Simulation summary

Ba3CaRuO6 (space group R-3c), (10-11) surface, ending in Ba over O, from the bulk band edges by r2SCAN -> ionization potential 2.34 eV